Simulation summary

## amorphous In-Ga oxide (In:Ga = 3:1), O atom (bonded to 1 In and 3 Ga; 3.38 Å from the defect) at an O vacancy (charge 0; the missing O was bonded to 3 In and 1 Ga; nearest metals In at 1.8 Å, In at 2.0 Å, Ga at 2.1 Å, In at 2.7 Å and Ga at 3.7 Å)
DFT-r2SCAN results
remark: not checked against measurements; a learned potential made the glass; it may ionize in a larger cell; with the core hole its sign may differ
initial-state O 1s binding-energy shift (relative to its element's mean in the defect-free film): 0.01 eV
initial-state O 1s binding-energy shift (relative to the same atom without the defect): 0.05 eV

## amorphous multicomponent oxide with In, Ga and Zn cations in a mole ratio of 2:3:1, O atom (bonded to 1 In and 2 Ga; 2.34 Å from the defect) at an O vacancy holding one H (charge -1; as H on metal; the missing O was bonded to 2 In and 2 Ga; nearest metals In at 1.6 Å, In at 2.1 Å, Ga at 2.2 Å, Ga at 2.3 Å and Zn at 3.4 Å)
DFT-r2SCAN results
remark: not checked against measurements; a learned potential made the glass; metals trap two of the electrons, and in HSE06 such forms are almost never as stable as charge +1; without the cell's charged background, about 0.2 eV higher per unit of positive charge; with the core hole its sign may differ
initial-state O 1s binding-energy shift (relative to its element's mean in the defect-free film): -0.48 eV
initial-state O 1s binding-energy shift (relative to the same atom without the defect): 0.05 eV

## amorphous Ga-Zn oxide (Ga:Zn = 1:2), O atom (bonded to 1 Ga and 3 Zn; 3.41 Å from the defect) at an O vacancy (charge +2; the missing O was bonded to 3 Zn; nearest metals Zn at 2.1 Å, Zn at 2.7 Å, Zn at 2.7 Å, Ga at 3.2 Å and Zn at 3.3 Å)
DFT-r2SCAN results
remark: not checked against measurements; a learned potential made the glass; includes a lasting rearrangement of the glass; without the cell's charged background, about 0.2 eV higher per unit of positive charge; with the core hole its sign may differ
initial-state O 1s binding-energy shift (relative to its element's mean in the defect-free film): 0.17 eV
initial-state O 1s binding-energy shift (relative to the same atom without the defect): -0.13 eV

## amorphous Ga-Zn oxide (Ga:Zn = 1:1), O atom (bonded to 1 Ga and 2 Zn; 2.84 Å from the defect) at interstitial H (charge +1; as a hydroxyl; nearest metals Zn at 2.3 Å, Ga at 2.3 Å, Zn at 2.4 Å, Ga at 2.6 Å and Ga at 2.6 Å)
DFT-r2SCAN results
remark: not checked against measurements; a learned potential made the glass; without the cell's charged background, about 0.2 eV higher per unit of positive charge; with the core hole its sign may differ
initial-state O 1s binding-energy shift (relative to its element's mean in the defect-free film): -0.39 eV
initial-state O 1s binding-energy shift (relative to the same atom without the defect): 0.01 eV

## amorphous In-Ga-Zn oxide (In:Ga:Zn = 10:1:1), O atom (bonded to 4 In; 3.47 Å from the defect) at interstitial H (charge -1; as H on metal; nearest metals In at 1.7 Å, Zn at 2.2 Å, Ga at 3.0 Å, In at 3.1 Å and In at 3.5 Å)
DFT-r2SCAN results
remark: not checked against measurements; a learned potential made the glass; usually not the lowest form at this charge; includes a lasting rearrangement of the glass; without the cell's charged background, about 0.2 eV higher per unit of positive charge; with the core hole its sign may differ
initial-state O 1s binding-energy shift (relative to its element's mean in the defect-free film): 0.00 eV
initial-state O 1s binding-energy shift (relative to the same atom without the defect): 0.13 eV

## indium gallium oxide (amorphous, 1 In per 2 Ga), O atom (bonded to 2 In and 1 Ga; 2.91 Å from the defect) at an O vacancy (charge 0; the missing O was bonded to 3 Ga; nearest metals Ga at 1.5 Å, In at 2.2 Å, Ga at 2.8 Å, Ga at 2.9 Å and Ga at 3.4 Å)
DFT-r2SCAN results
remark: not checked against measurements; a learned potential made the glass; with the core hole its sign may differ
initial-state O 1s binding-energy shift (relative to its element's mean in the defect-free film): -0.30 eV
initial-state O 1s binding-energy shift (relative to the same atom without the defect): -0.12 eV

## amorphous multicomponent oxide with In, Ga and Zn cations in a mole ratio of 1:4:1, O atom (bonded to 1 In, 1 Ga and 1 Zn; 3.86 Å from the defect) at an O vacancy holding one H (charge +1; as H on metal; the missing O was bonded to 1 In and 2 Ga; nearest metals Ga at 2.0 Å, In at 2.1 Å, Ga at 2.2 Å, Ga at 3.1 Å and In at 3.6 Å)
DFT-r2SCAN results
remark: not checked against measurements; a learned potential made the glass; without the cell's charged background, about 0.2 eV higher per unit of positive charge; with the core hole its sign may differ
initial-state O 1s binding-energy shift (relative to its element's mean in the defect-free film): -0.49 eV
initial-state O 1s binding-energy shift (relative to the same atom without the defect): 0.01 eV

## amorphous multicomponent oxide with In, Ga and Zn cations in a mole ratio of 3:1:1, O atom (bonded to 2 In and 2 Zn; 2.59 Å from the defect) at an O vacancy (charge 0; the missing O was bonded to 2 In and 2 Zn; nearest metals In at 1.6 Å, In at 1.8 Å, Zn at 2.3 Å, Zn at 2.5 Å and Zn at 3.2 Å)
DFT-r2SCAN results
remark: not checked against measurements; a learned potential made the glass; includes a lasting rearrangement of the glass; with the core hole its sign may differ
initial-state O 1s binding-energy shift (relative to its element's mean in the defect-free film): 0.37 eV
initial-state O 1s binding-energy shift (relative to the same atom without the defect): 0.20 eV